Simulation summary

## Sc2GaN3 [P63/mmc]
GGA-PBEsol results
heat of formation: -1.37 eV/atom

## ordered BaZrSe1.5Te1.5 [Amm2]
GGA-PBEsol results
heat of formation: -1.40 eV/atom